Computed values

chalcopyrite ZnSnP2 (space group I-42d) by hybrid DFT (HSE06) -> computed band gap 1.69 eV; vs expt.: band gap 1.45 eV (chalcopyrite, 300 K, direct, undoped)
CdGeN<sub>2</sub>, slab model of the (11-20) surface, roughly 8 angstroms thick, using the ordered phase's crystallographic axes, outermost cadmium atoms replaced by mercury by HSEsol -> computed smallest direct gap 0.922 eV
ZrS<sub>2</sub>, two-dimensional crystal by DFT-LDA -> electron affinity 5.54 eV
Ba4MgZnAs4 (space group I222), Cs substituting for Ba, 25% Cs by DFT (PBE) -> computed widest gap near the Fermi level 1.069 eV, computed gap between filled and empty levels 0.000 eV
Pb<sub>5</sub>S<sub>3</sub>Se<sub>2</sub> (space group R-3m), (11-20)-oriented surface, 8.5 Å thin film by DFT (PBEsol) -> ionization energy 4.65 eV
PbSn2O3 (space group P21/m), sheet, 2 layers by PBE+D3(BJ) -> electron affinity 3.06 eV
CuPt-type InGaP<sub>2</sub>, neutral In-on-P antisite (In<sub>P</sub>) (next to 1 Ga and 3 In), 28-atom host supercell, chemical potentials taken from the elemental phases by DFT (PBEsol) -> formation energy 3.04 eV
SnSiO4 (space group P21) by DFT (PBEsol) -> lattice constant a 5.330 Å, lattice constant b 4.237 Å, lattice constant c 7.807 Å, density 3.970 g/cm³, mean distance to the nearest neighbour 1.745 Å, β of the conventional cell 90.07 °
CoCuSi<sub>2</sub> (space group Pmn2<sub>1</sub>), (1 0 0)-oriented surface, 12.0 Å thin film by DFT (PBE) -> mean distance to the nearest neighbour 2.274 Å, distance between the film's outermost nuclei 10.22 Å, shortest distance between two atoms 2.216 Å
MoSi (space group P2<sub>1</sub>3), (0 0 1)-oriented surface, 4.8 Å thin film by DFT-LDA -> work function 5.12 eV
L12 Ag<sub>3</sub>In, neutral interstitial C atom (C<sub>i</sub>), 32-atom supercell, In-rich conditions by DFT (PBE) (remark: doubtful: it includes the strain energy of another functional's geometry) -> formation energy 4.20 eV
SrTiGeO<sub>5</sub> (space group P2<sub>1</sub>/c), neutral Sr monovacancy (V<sub>Sr</sub>), simulation box of 32 atoms by DFT (PBEsol) -> mean outward shift of the defect site's first shell of neighbours 0.049 Å, largest shift of a host atom 0.324 Å
LaCuSbO (space group P4/nmm) by revPBE -> computed band gap 0.00 eV
HfZrTa<sub>4</sub>Nb<sub>6</sub>N<sub>12</sub> (space group Cm) by DFT (PBEsol) -> formation energy -1.38 eV per atom
Mg2TiGeO6 (space group R3), Si substituting for Ge, 1 in 4 by PET-OMat-S (machine-learned potential) -> substitution energy -2.78 eV
Sn<sub>3</sub>SiO<sub>8</sub> (space group Cmmm), neutral O monovacancy (V<sub>O</sub>) (next to 3 Sn), 24-atom host supercell, chemical potentials taken from the elemental phases by MACE-MPA-0 (machine-learned potential) -> formation energy 4.51 eV
NiSi<sub>2</sub>, slab model of the (111) surface, approximately 9 Å thick, with V on the outermost Si sites by DFT (PBEsol) -> work function 4.00 eV
SiS2 (space group P21/c), sheet, 1 layer by r2SCAN+rVV10 -> cleavage energy 0.22 J/m²
Y<sub>3</sub>Sc<sub>2</sub>AlN<sub>6</sub> (space group P3m1), substitutional Pb impurity at the Sc site (Pb<sub>Sc</sub>) (site 2 of 2), substituted fraction x = 1/6 by DFT (PBE) -> lattice constant a 3.326 Å, lattice constant c 16.10 Å, mean distance from the doped site to its 6 nearest neighbours 2.461 Å, change in volume per atom 1.953 %
SnGe<sub>2</sub>SiO<sub>8</sub> (space group C2/m) by DFT-LDA -> computed widest gap near the Fermi level 2.165 eV, computed gap between filled and empty levels 2.165 eV
CsY<sub>2</sub>CAs (space group P4mm), substitutional P impurity at the C site (P<sub>C</sub>), substituted fraction x = 1/6 by DFT (PBEsol) -> lattice constant a 4.800 Å, lattice constant c 7.516 Å, mean distance from the doped site to its 4 nearest neighbours 2.738 Å, change in volume per atom 3.046 %
AlBAs<sub>2</sub> (space group R3m), (11-20)-oriented surface, 5.6 Å thin film by revPBE+D3(BJ) -> work function 4.91 eV
Ni<sub>2</sub>AuInBi (space group P3m1), (11-20)-oriented surface, 8.7 Å thin film by DFT (PBEsol) -> work function 4.49 eV
Sb<sub>2</sub>Se<sub>3</sub> (space group Pnma), two-dimensional crystal, 3 layers thick by PBE+D3(BJ) -> electron affinity 4.21 eV; vs expt.: Sb2Se3 (Pnma): electron affinity 4.15 eV